Calculated properties

gurimite (Ba3V2O8), hole carriers
functional: HSE06 + spin-orbit coupling
S at carrier concentration 1e+18 cm⁻³ and T = 600 K: 806 μV K⁻¹
S at carrier concentration 1e+19 cm⁻³ and T = 600 K: 607 μV K⁻¹
S at carrier concentration 1e+20 cm⁻³ and T = 600 K: 410 μV K⁻¹
S at carrier concentration 1e+21 cm⁻³ and T = 600 K: 220 μV K⁻¹

hexagonal DyIr3B2 [P6/mmm, no. 191], n-type carriers
functional: HSE06
S at carrier concentration 1e+18 cm⁻³ and T = 600 K: -12 μV K⁻¹
S at carrier concentration 1e+19 cm⁻³ and T = 600 K: -12 μV K⁻¹
S at carrier concentration 1e+20 cm⁻³ and T = 600 K: -12 μV K⁻¹
S at carrier concentration 1e+21 cm⁻³ and T = 600 K: -12 μV K⁻¹

tetragonal Mg4CdS5 [I-4m2, no. 119], n-type carriers
functional: HSE06 + spin-orbit coupling
S at carrier concentration 1e+18 cm⁻³ and T = 600 K: -416 μV K⁻¹
S at carrier concentration 1e+19 cm⁻³ and T = 600 K: -225 μV K⁻¹
S at carrier concentration 1e+20 cm⁻³ and T = 600 K: -74 μV K⁻¹

Ba2PdO3 [Immm], holes
functional: r2SCAN + spin-orbit coupling
remark: The undoped crystal's own electrons and holes change the coefficient by 10 μV/K or more up to 10¹⁸ per cm³ at 300 K, up to 10²⁰ at 600 K and up to 10²⁰ at 900 K, and the second set's often at heavier doping and lower temperature too. Those values, of which some even have their sign reversed, hang on the gap, and on giving electrons and holes the same relaxation time. r2SCAN usually makes a gap too narrow. HSE06 gives these bands a gap of 1.70 eV
S at carrier concentration 1e+18 cm⁻³ and T = 600 K: -238 μV K⁻¹
S at carrier concentration 1e+19 cm⁻³ and T = 600 K: -140 μV K⁻¹
S at carrier concentration 1e+20 cm⁻³ and T = 600 K: 256 μV K⁻¹
S at carrier concentration 1e+21 cm⁻³ and T = 600 K: 122 μV K⁻¹

elpasolite Na2LiAlH6, hole carriers
functional: HSE06 + spin-orbit coupling
S at carrier concentration 1e+18 cm⁻³ and T = 600 K: 646 μV K⁻¹
S at carrier concentration 1e+19 cm⁻³ and T = 600 K: 449 μV K⁻¹
S at carrier concentration 1e+20 cm⁻³ and T = 600 K: 256 μV K⁻¹
S at carrier concentration 1e+21 cm⁻³ and T = 600 K: 97 μV K⁻¹

orthorhombic Sr3In4Pb [Cmcm, no. 63], hole carriers
functional: r2SCAN + spin-orbit coupling
remark: The undoped crystal's own electrons and holes change the coefficient by 10 μV/K or more up to 10²⁰ per cm³ at 300 K, up to 10²¹ at 600 K and up to 10²¹ at 900 K, and the second set's often at heavier doping and lower temperature too. Those values hang on the overlap, and on giving electrons and holes the same relaxation time. r2SCAN can close a real gap. HSE06 gives these bands no gap
S at carrier concentration 1e+18 cm⁻³ and T = 600 K: 3 μV K⁻¹
S at carrier concentration 1e+19 cm⁻³ and T = 600 K: 4 μV K⁻¹
S at carrier concentration 1e+20 cm⁻³ and T = 600 K: 6 μV K⁻¹
S at carrier concentration 1e+21 cm⁻³ and T = 600 K: 19 μV K⁻¹

orthorhombic Bi3AsS6 [Cmc2_1, no. 36], hole carriers
functional: r2SCAN + spin-orbit coupling
remark: The undoped crystal's own electrons and holes change the coefficient by 10 μV/K or more up to 10¹⁸ per cm³ at 900 K, and the second set's often at heavier doping and lower temperature too. Those values hang on the gap, and on giving electrons and holes the same relaxation time. r2SCAN usually makes a gap too narrow. HSE06 gives these bands a gap of 1.38 eV
S at carrier concentration 1e+18 cm⁻³ and T = 600 K: 729 μV K⁻¹
S at carrier concentration 1e+19 cm⁻³ and T = 600 K: 531 μV K⁻¹
S at carrier concentration 1e+20 cm⁻³ and T = 600 K: 333 μV K⁻¹
S at carrier concentration 1e+21 cm⁻³ and T = 600 K: 135 μV K⁻¹

monoclinic Sc3AsTe3 [P2_1/m, no. 11], n-type carriers
functional: r2SCAN + spin-orbit coupling
remark: The undoped crystal's own electrons and holes change the coefficient by 10 μV/K or more up to 10²⁰ per cm³ at 300 K, up to 10²¹ at 600 K and up to 10²¹ at 900 K, and the second set's often at heavier doping and lower temperature too. Those values hang on the overlap, and on giving electrons and holes the same relaxation time. r2SCAN can close a real gap
S at carrier concentration 1e+18 cm⁻³ and T = 600 K: -16 μV K⁻¹
S at carrier concentration 1e+19 cm⁻³ and T = 600 K: -17 μV K⁻¹
S at carrier concentration 1e+20 cm⁻³ and T = 600 K: -22 μV K⁻¹
S at carrier concentration 1e+21 cm⁻³ and T = 600 K: -33 μV K⁻¹

chalcopyrite ZnGeSb2, hole carriers
functional: r2SCAN + spin-orbit coupling
remark: The undoped crystal's own electrons and holes change the coefficient by 10 μV/K or more up to 10¹⁸ per cm³ at 300 K, up to 10¹⁹ at 600 K and up to 10²⁰ at 900 K, and the second set's often at heavier doping and lower temperature too. Those values, of which some even have their sign reversed, hang on the gap, and on giving electrons and holes the same relaxation time. r2SCAN usually makes a gap too narrow. HSE06 gives these bands a gap of 0.47 eV
S at carrier concentration 1e+18 cm⁻³ and T = 600 K: -81 μV K⁻¹
S at carrier concentration 1e+19 cm⁻³ and T = 600 K: 119 μV K⁻¹
S at carrier concentration 1e+20 cm⁻³ and T = 600 K: 121 μV K⁻¹

trigonal BaSrAg2As2 [P-3m1, no. 164], hole carriers
functional: r2SCAN + spin-orbit coupling
remark: The undoped crystal's own electrons and holes change the coefficient by 10 μV/K or more up to 10¹⁸ per cm³ at 600 K and up to 10¹⁹ at 900 K, and the second set's often at heavier doping and lower temperature too. Those values hang on the gap, and on giving electrons and holes the same relaxation time. r2SCAN usually makes a gap too narrow. HSE06 gives these bands a gap of 0.52 eV
S at carrier concentration 1e+18 cm⁻³ and T = 600 K: 227 μV K⁻¹
S at carrier concentration 1e+19 cm⁻³ and T = 600 K: 249 μV K⁻¹
S at carrier concentration 1e+20 cm⁻³ and T = 600 K: 108 μV K⁻¹

monoclinic Nb2P4O15 [P2_1, no. 4], hole carriers
functional: HSE06 + spin-orbit coupling
remark: The holes are so heavy that they may hop rather than move in bands, which the calculation assumes
S at carrier concentration 1e+18 cm⁻³ and T = 600 K: 809 μV K⁻¹
S at carrier concentration 1e+19 cm⁻³ and T = 600 K: 611 μV K⁻¹
S at carrier concentration 1e+20 cm⁻³ and T = 600 K: 412 μV K⁻¹
S at carrier concentration 1e+21 cm⁻³ and T = 600 K: 215 μV K⁻¹

rhombohedral MoS2, n-type carriers
functional: HSE06 + spin-orbit coupling
S at carrier concentration 1e+18 cm⁻³ and T = 600 K: -693 μV K⁻¹
S at carrier concentration 1e+19 cm⁻³ and T = 600 K: -495 μV K⁻¹
S at carrier concentration 1e+20 cm⁻³ and T = 600 K: -300 μV K⁻¹
S at carrier concentration 1e+21 cm⁻³ and T = 600 K: -128 μV K⁻¹

trigonal BaAg2S2 [P-3m1, no. 164], n-type carriers
functional: HSE06 + spin-orbit coupling
S at carrier concentration 1e+18 cm⁻³ and T = 600 K: -391 μV K⁻¹
S at carrier concentration 1e+19 cm⁻³ and T = 600 K: -202 μV K⁻¹
S at carrier concentration 1e+20 cm⁻³ and T = 600 K: -67 μV K⁻¹

BaLaCuO3 [Cmcm], electrons
functional: HSE06 + spin-orbit coupling
S at carrier concentration 1e+18 cm⁻³ and T = 600 K: -668 μV K⁻¹
S at carrier concentration 1e+19 cm⁻³ and T = 600 K: -469 μV K⁻¹
S at carrier concentration 1e+20 cm⁻³ and T = 600 K: -271 μV K⁻¹
S at carrier concentration 1e+21 cm⁻³ and T = 600 K: -85 μV K⁻¹

rutile TiO2 [P42/mnm], electrons
functional: r2SCAN + spin-orbit coupling
S at carrier concentration 1e+18 cm⁻³ and T = 600 K: -817 μV K⁻¹
S at carrier concentration 1e+19 cm⁻³ and T = 600 K: -619 μV K⁻¹
S at carrier concentration 1e+20 cm⁻³ and T = 600 K: -422 μV K⁻¹
S at carrier concentration 1e+21 cm⁻³ and T = 600 K: -230 μV K⁻¹

monoclinic HfGe2F8 [C2/m, no. 12], n-type carriers
functional: HSE06 + spin-orbit coupling
S at carrier concentration 1e+18 cm⁻³ and T = 600 K: -709 μV K⁻¹
S at carrier concentration 1e+19 cm⁻³ and T = 600 K: -511 μV K⁻¹
S at carrier concentration 1e+20 cm⁻³ and T = 600 K: -313 μV K⁻¹
S at carrier concentration 1e+21 cm⁻³ and T = 600 K: -121 μV K⁻¹

monoclinic Ag2Al2Te3S [C2, no. 5], n-type carriers
functional: r2SCAN + spin-orbit coupling
S at carrier concentration 1e+18 cm⁻³ and T = 600 K: -372 μV K⁻¹
S at carrier concentration 1e+19 cm⁻³ and T = 600 K: -186 μV K⁻¹
S at carrier concentration 1e+20 cm⁻³ and T = 600 K: -68 μV K⁻¹

Sb4O5Br2 [P21/c], electrons
functional: r2SCAN + spin-orbit coupling
S at carrier concentration 1e+18 cm⁻³ and T = 600 K: -599 μV K⁻¹
S at carrier concentration 1e+19 cm⁻³ and T = 600 K: -402 μV K⁻¹
S at carrier concentration 1e+20 cm⁻³ and T = 600 K: -221 μV K⁻¹
S at carrier concentration 1e+21 cm⁻³ and T = 600 K: -95 μV K⁻¹

monoclinic YSc5N6 [C2/m, no. 12], hole carriers
functional: r2SCAN + spin-orbit coupling
remark: The undoped crystal's own electrons and holes change the coefficient by 10 μV/K or more up to 10¹⁹ per cm³ at 600 K and up to 10²⁰ at 900 K, and the second set's often at heavier doping and lower temperature too. Those values, of which some even have their sign reversed, hang on the gap, and on giving electrons and holes the same relaxation time. r2SCAN usually makes a gap too narrow. HSE06 gives these bands a gap of 0.94 eV
S at carrier concentration 1e+18 cm⁻³ and T = 600 K: 8 μV K⁻¹
S at carrier concentration 1e+19 cm⁻³ and T = 600 K: 356 μV K⁻¹
S at carrier concentration 1e+20 cm⁻³ and T = 600 K: 207 μV K⁻¹
S at carrier concentration 1e+21 cm⁻³ and T = 600 K: 70 μV K⁻¹

SrTiO3 [R-3c], electrons
functional: r2SCAN + spin-orbit coupling
S at carrier concentration 1e+18 cm⁻³ and T = 600 K: -711 μV K⁻¹
S at carrier concentration 1e+19 cm⁻³ and T = 600 K: -513 μV K⁻¹
S at carrier concentration 1e+20 cm⁻³ and T = 600 K: -317 μV K⁻¹
S at carrier concentration 1e+21 cm⁻³ and T = 600 K: -139 μV K⁻¹

orthorhombic Bi2Se2S [Immm, no. 71], hole carriers
functional: HSE06 + spin-orbit coupling
S at carrier concentration 1e+18 cm⁻³ and T = 600 K: -2 μV K⁻¹
S at carrier concentration 1e+19 cm⁻³ and T = 600 K: 195 μV K⁻¹
S at carrier concentration 1e+20 cm⁻³ and T = 600 K: 197 μV K⁻¹
S at carrier concentration 1e+21 cm⁻³ and T = 600 K: 79 μV K⁻¹

tetragonal Ta4Ir5Sb5 [I-4, no. 82], hole carriers
functional: r2SCAN + spin-orbit coupling
remark: The undoped crystal's own electrons and holes change the coefficient by 10 μV/K or more up to 10¹⁸ per cm³ at 900 K, and the second set's often at heavier doping and lower temperature too. Those values hang on the gap, and on giving electrons and holes the same relaxation time. HSE06 gives these bands a gap of 1.53 eV
S at carrier concentration 1e+18 cm⁻³ and T = 600 K: 704 μV K⁻¹
S at carrier concentration 1e+19 cm⁻³ and T = 600 K: 506 μV K⁻¹
S at carrier concentration 1e+20 cm⁻³ and T = 600 K: 310 μV K⁻¹
S at carrier concentration 1e+21 cm⁻³ and T = 600 K: 128 μV K⁻¹

hexagonal La2Si3O9 [P6_3/m, no. 176], hole carriers
functional: HSE06 + spin-orbit coupling
S at carrier concentration 1e+18 cm⁻³ and T = 600 K: 761 μV K⁻¹
S at carrier concentration 1e+19 cm⁻³ and T = 600 K: 562 μV K⁻¹
S at carrier concentration 1e+20 cm⁻³ and T = 600 K: 364 μV K⁻¹
S at carrier concentration 1e+21 cm⁻³ and T = 600 K: 166 μV K⁻¹

K2CuCl3 [Pnma], holes
functional: r2SCAN + spin-orbit coupling
remark: The holes are so heavy that they may hop rather than move in bands, which the calculation assumes
S at carrier concentration 1e+18 cm⁻³ and T = 600 K: 812 μV K⁻¹
S at carrier concentration 1e+19 cm⁻³ and T = 600 K: 614 μV K⁻¹
S at carrier concentration 1e+20 cm⁻³ and T = 600 K: 416 μV K⁻¹
S at carrier concentration 1e+21 cm⁻³ and T = 600 K: 219 μV K⁻¹